DFT results

Calculations on TiMo2Co (Imm2) (spins 90° spiral) with DFT (LDA) yield a theoretical energy band gap of 0.0 eV.